DFT results

Crystal & System & Method & Remark & Result \\
\hline
MoF$_{5}$(ads) → MoF$_{4}$(ads) + F(ads) on MoSi$_{2}$(112) (tetragonal, Si termination, H precoverage 7.3 nm⁻²) & cell cross-section 1.24 nm^2 & optB88-vdW//rev-vdW-DF2 & the same calculation in rev-vdW-DF2 missed its lab check on clean surfaces' barriers; the surface itself rearranges; the layer rearranges into a higher form than its reference, and a lower one may exist; no saddle, as the path falls straight to the products; further bonds break past the saddle & energy of the proposed path's top above the adsorbed reactant 0.11 eV \\
the reaction Al(C2H5)(Cp)* → Al(C2H5)* + (Cp)* on Al-terminated γ-TiAl(110) & - & RPBE//rev-vdW-DF2 & no saddle was found on the path & energy of the proposed path's top above the adsorbed reactant 0.05 eV \\
reaction Al(CH3CH(CH2)CH3)2(Me-amd)* → Al(CH3CH(CH2)CH3)2* + Me-amd* on Al-terminated RuAl(100) & Me-amd: N,N'-dimethylacetamidinate & RPBE//rev-vdW-DF2 & no saddle was found on the path; the reactant is unbound in this method, so this means little; the top lies below the separated reactants or products & energy of the proposed path's top above the adsorbed reactant -0.03 eV \\
Ru(CH$_{3}$)(CO)$_{2}$* dissociation into Ru(CO)$_{2}$* and CH$_{3}$* on Ru(0001) & - & rev-vdW-DF2 & this method missed its lab check; no saddle, as the path falls straight to the products & energy of the proposed path's top above the adsorbed reactant 0.59 eV \\
the reaction Mo((CH3)3CNH)(NH)* → Mo(NH)* + (CH3)3CNH* on Mo/N-terminated β-Mo2N(001) & - & rev-vdW-DF2 & this method missed its lab check; no saddle was found on the path & energy of the proposed path's top above the adsorbed reactant 1.18 eV \\
the reaction Al(CH3)3* → Al(CH3)2* + CH3* on Al/Ni-terminated NiAl(110) precovered with 8.5 CO per nm² & 0.94 nm² cell & r²SCAN+rVV10//rev-vdW-DF2 & the same calculation in rev-vdW-DF2 missed its lab check on clean surfaces' barriers; it may split as it lands; the barrier may be far too high, as the top wasn't joined to the reactant; no saddle, as the path falls straight to the products & energy of the proposed path's top above the adsorbed reactant 0.30 eV \\
the reaction Al(CH3)I* → AlI* + CH3* on Mo(110) & - & optB88-vdW//rev-vdW-DF2 & the same calculation in rev-vdW-DF2 missed its lab check; an adsorbate has partly split; a pose with a barely broken bond is lower; no saddle, as the path falls straight to the products & energy of the proposed path's top above the adsorbed reactant 1.20 eV \\
reaction Ta(N(CH3)2)5* → Ta(N(CH3)2)4* + N(CH3)2* on N-terminated ε-TaN(10-11) & - & r²SCAN+rVV10//rev-vdW-DF2 & the same calculation in rev-vdW-DF2 missed its lab check; no saddle, as the path falls straight to the products & energy of the proposed path's top above the adsorbed reactant 0.00 eV; energy of the proposed path's top relative to the gas-phase reactant -3.18 eV \\